First-principles data

At the HSE06@PBE level, an isolated sheet of ordered Sn0.5Ge0.5S [Pmc21, no. 26] (2 layers) (remark: doubtful) shows an ionization energy of 4.6 eV. According to PBE, an isolated sheet of BrNZr has an ionization energy of 6.2 eV. At the HSE06@PBE level, the (10-11) surface of BaAg2S2 [P-3m1] (13.5 Å film) shows an ionization energy of 5.6 eV. At the PBEsol level, ordered Hf0.5Ti0.5O2 (010) [P21/m, no. 11] (3.8 Å film) shows an ionization energy of 7.6 eV.